With GGA-PBEsol, we obtain for the band of the O-H stretch of OH bonded to Si (one mode per cell) at the reacting site after the step O-HfCl3* + H2O → O-HfCl2(OH)* + HCl (earlier: HfCl4 binds at O-H and loses Cl as HCl) on alpha-cristobalite SiO2 (101) surface carrying 4.9 × 10¹⁴ single silanols/cm² (1.6 nm² per periodic cell) (remark: such values missed their lab check in r2SCAN+rVV10; the product may have lower forms) a harmonic frequency of 3670 cm⁻¹.

With r²SCAN, we obtain for Ga on Si's site next to interstitial F in diamond cubic Si (Fd-3m) (charge 0, C1 symmetry, local vibrational mode: the only one, mainly a stretch of Si-F) a harmonic vibrational frequency of 751 cm⁻¹, a vibrational wavenumber in the harmonic approximation using a cell with 64 sites and a single k point of 736 cm⁻¹ and an ω_harm (²⁸Si → ³⁰Si at one Si 1.65 Å from defect F) of 743 cm⁻¹.